(-111)-oriented monoclinic HfO2 after surface hydroxylation (2.3 × 10¹⁴ terminal and 2.3 × 10¹⁴ bridging OH groups/cm²), C atom (in C9H21HfO3; bonded to H, O and 2 C; one of 3 alike) of the adsorbed product of the step O-H* + Hf(OiPr)4 → O-Hf(OiPr)3* + iPrOH, coverage 0.76 per nm² by HSE06 ΔSCF on r2SCAN+rVV10 geometries (remark: not checked against measurements; the product may have lower forms) -> core-level C 1s binding-energy shift (relative to C bonded to H, O and 2 C in gaseous Hf(OiPr)4) 0.05 eV